Calculations on the reaction O-H* + SiMe3Cl + NH3 → O-SiMe3* + NH3·HCl (first ligand exchange) on α-cristobalite SiO2(101) with 4.9 single Si-OH groups per nm² (surface supercell of 1.63 nm²) with rev-vdW-DF2//r2SCAN+rVV10 (remark: not checked against measurements) yield a co-adsorption energy of both molecules before reaction, negative if bound of -1.14 eV and a product-complex energy relative to the separated reactants (products adsorbed, not yet desorbed) of -1.63 eV.